First-principles data

DFT-r2SCAN gives Ti6WAl5 [Cmmm] a worst-axis ρ0λ of 19.0 ×10⁻¹⁶ Ω m².

DFT-r2SCAN predicts that MgAu2Zn4 [P42/mnm, No. 136] has an average net Bader charge per Mg atom of 1.61 e, an average net Bader charge per Au atom of -1.30 e and an average net Bader charge per Zn atom of 0.25 e.

DFT-r2SCAN gives Li3Pu3SnS8 [R-3m, No. 166] a Fermi-level DOS projected onto Pu 6d orbitals (per eV per Pu atom) of 0.028, a Fermi-level DOS projected onto Pu 5f orbitals (per eV per Pu atom) of 0.99, a Fermi-level DOS projected onto Sn 5s orbitals (per eV per Sn atom) of 0.053, a Fermi-level DOS projected onto Sn 5p orbitals (per eV per Sn atom) of 0.002 and a Fermi-level DOS projected onto S 3p orbitals (per eV per S atom) of 0.015.

DFT-r2SCAN gives BaEu2PdO5 [P4/mbm, No. 127] a magnetic moment at the Eu site of 6.01 Bohr magnetons and a magnetic moment at the Pd site of -0.06 Bohr magnetons.